DFT results

formula	symmetry	system	theory	average DOS within approximately ±0.4 eV of the Fermi level [states/eV per atom]
SrAgSi	No. 119	Zn_Ag defect, sublattice concentration 1/10	r²SCAN+SOC	0.503